Calculated properties

At the HSE06 on r2SCAN geometries level, an O atom (bonded to 1 In, 1 Ga and 1 Zn; 2.64 Å from the defect) at interstitial H (charge -1; as H on metal; nearest metals Zn at 1.7 Å, Zn at 1.9 Å, In at 2.2 Å, Ga at 2.7 Å and Ga at 3.1 Å) in a-InGaZnO4 model prepared by cooling at 3 K/ps (remark: such values missed their lab check; a learned potential made the glass; usually not the lowest form at this charge; includes a lasting rearrangement of the glass) shows a quadrupole coupling C_Q of ¹⁷O of 5.53 MHz.